Computed values

When CeK2Sb2S6 [C2/m] is calculated with r2SCAN+rVV10, the nearest neighbours (Ce–S) is 2.71 Å, the nearest neighbours (Sb–S) is 2.71 Å and the nearest neighbours (K–S) is 3.18 Å.